r2SCAN+rVV10 predicts that TiS2 (P-3m1) has an exfoliation energy normalised by in-plane area of 21.1 meV/Å², an exfoliation energy per atom of 71 meV/atom, a monolayer E_vac − E_VBM of 6.08 eV and a monolayer electron affinity χ of 5.79 eV.
r2SCAN+rVV10 gives Ta as a dilute alloying solute in MoTe2 (P21/m) (remark: it replaces Mo) an enthalpy of solution at saturation of -0.05 eV and a change in volume on solute incorporation of 2.6 Å³ per solute atom.
r2SCAN gives the V2Mg2O7 (001) surface (C2/c) (terminated by Mg over O, from the bulk band edges) an ionization energy of 7.86 eV.
r2SCAN gives the MnNbSi (0001) surface (P-62m) (terminated by Nb3Si over Mn3Si2 and, on the other side, terminated by Mn3Si2 over Nb3Si) a mean surface excess energy per unit area of 2.59 J m-2 and an isotropic part of the mean tensile surface stress of 1.7 N/m.